Within r2SCAN, hexagonal CaIrB in P-6m2 is found to have a (ρλ)_max (worst transport axis) of 32.5 ×10⁻¹⁶ Ω m².
orthorhombic Sc3CuAl in Cmcm was studied in r2SCAN, where its 3d-projected electron count per Sc site in the occupied bands equals 1.9, its normalized first moment of the occupied Sc 3d projected density of states about EF equals -1.38 eV, its 3d-projected electron count per Cu site in the occupied bands equals 9.7, its normalized first moment of the occupied Cu 3d projected density of states about EF equals -3.04 eV, its 3p-projected electron count per Al site in the occupied bands equals 2.8 and its normalized first moment of the occupied Al 3p projected density of states about EF equals -2.06 eV.
orthorhombic Ti4C2P in Cmcm was studied in r2SCAN, where its mean atoms-in-molecules (AIM) basin volume for Ti equals 9.6 Å^3, its mean atoms-in-molecules (AIM) basin volume for C equals 13.5 Å^3 and its mean atoms-in-molecules (AIM) basin volume for P equals 21.2 Å^3.
Within r2SCAN, orthorhombic LuAlSi in Cmcm is found to have an Al quadrupolar coupling magnitude of 5.84 MHz, a highest Al NQR frequency of 1.71 MHz, a Vzz at the Si nucleus of 1.76 ×10²¹ V/m² and a η of the EFG at Si of 0.98.
Within r2SCAN, tetragonal LaGaGe2 in P4/mmm is found to have a 5d-projected electron count per La site in the occupied bands of 2.5, a normalized first moment of the occupied La 5d projected density of states about EF of -3.04 eV, a 4f-projected electron count per La site in the occupied bands of 0.2, a normalized first moment of the occupied La 4f projected density of states about EF of -1.42 eV, a 4s-projected electron count per Ga site in the occupied bands of 1.3 and a normalized first moment of the occupied Ga 4s projected density of states about EF of -5.49 eV.
Within r2SCAN, orthorhombic Mn3Ir5 in Cmmm is found to have a dNN(Mn–Ir) of 2.66 Å and a first-neighbor distance r(Ir–Ir) of 2.68 Å.
monoclinic NbVO4 in C2/m was studied in r2SCAN+U, where its density-of-states mass of conduction electrons equals 6.9 m_e, its 300 K effective density of conduction-band states NC equals 4.5e+20 cm⁻³, its energy difference from the first conduction band to the next with the same spin equals 0.02 eV, its mh* equals 11 m_e, its hole DOS effective mass equals 10 m_e and its valence band effective density of states Nv at 300 K equals 8e+20 cm⁻³.
Zr6RuBr15 in Im-3m was studied in r2SCAN+rVV10, where its atomic volume equals 28.3 Å³ per atom.
Within r2SCAN+U, trigonal CaMnTeO6 in P-31c is found to have an ab-plane hole mass of 11 m_e and a hole mass parallel to the c-axis of 4.9 m_e.
Within r2SCAN+U, monoclinic Ca2NbMoO6 in C2/m is found to have a valence-band separation Ev1 − Ev2 within the VBM spin channel of 0.14 eV.
trigonal Sb3SeBr4Cl3 in P3m1 was studied in r2SCAN + spin-orbit coupling, where its valence-band spin-splitting energy equals 83 meV, its conduction band spin-splitting energy equals 10 meV and its conduction-band spin-splitting coefficient α equals 0.27 eV Å.
Within r2SCAN+rVV10 shifted to the HSE06 gap, rhombohedral Ag3TaSe3S in R3m is found to have a zero-frequency electronic refractive index of 2.39, a clamped-ion dielectric permittivity ε(∞) of 5.70, an index of refraction n for 589 nm light of 2.57, a Δn(λ → ∞) of 0.005, a double refraction for 589 nm light of 0.011 and an energy at which direct absorption first reaches 1 per micrometre of 3.01 eV.
cubic Cs2KMoF6 in Fm-3m was studied in r2SCAN+U, where its bulk modulus divided by modulus of rigidity equals 2.09, its longitudinal acoustic velocity equals 3.80 km/s, its vt equals 2.05 km/s, its mean sound speed equals 2.29 km/s, its θD equals 253 K and its minimum lattice contribution to the thermal conductivity equals 0.61 W m-1 K-1.
Within r2SCAN, monoclinic HfZr2NiPd3As4 in Pm is found to have a density of electronic states at εF of 0.10 per eV per atom.
monoclinic Na2Al2TeS3 in C2 was studied in r2SCAN+rVV10 shifted to the HSE06 gap, where its zero-frequency electronic refractive index equals 2.11, its clamped-ion dielectric permittivity ε(∞) equals 4.45, its index of refraction n for 589 nm light equals 2.19, its Δn(λ → ∞) equals 0.092, its double refraction for 589 nm light equals 0.110 and its Abbe coefficient equals 19.
Within r2SCAN, hexagonal Sc4SiC2Bi in P-6m2 is found to have a Sc 3d projected DOS at the Fermi level (states/eV per Sc atom) of 0.41, a Si 3p projected DOS at the Fermi level (states/eV per Si atom) of 0.33, a C 2p projected DOS at the Fermi level (states/eV per C atom) of 0.015, a Bi 6s projected DOS at the Fermi level (states/eV per Bi atom) of 0.016 and a Bi 6p projected DOS at the Fermi level (states/eV per Bi atom) of 0.31.
triclinic BiZnO3 in P-1 was studied in r2SCAN, where its electron band mass equals 1.60 m_e.
Within r2SCAN, orthorhombic Fe3Ir5 in Cmmm is found to have a density of electronic states at εF of 0.82 per eV per atom.
tetragonal MoMnGe in I4/mmm was studied in r2SCAN, where its calculated bandgap energy equals 0.00 eV.
Sc3Bi2Sb in Immm was studied in r2SCAN+rVV10, where its density of electronic states at εF equals 0.16 per eV per atom.
Within r2SCAN, orthorhombic Au2Sn in Pnma is found to have a mean atoms-in-molecules (AIM) basin volume for Au of 21.5 Å^3 and a mean atoms-in-molecules (AIM) basin volume for Sn of 19.4 Å^3.
rhombohedral TiTa(PO4)3 in R3c was studied in r2SCAN, where its ab-plane hole mass equals 5.0 m_e and its hole mass parallel to the c-axis equals 5.3 m_e.
Na2TmYTe4 in P2/m was studied in r2SCAN+rVV10, where its formation energy from the elements equals -1.56 eV atom⁻¹.
orthorhombic ScHf2Al3 in Imma was studied in r2SCAN, where its dNN(Hf–Al) equals 2.93 Å and its dNN(Sc–Al) equals 2.98 Å.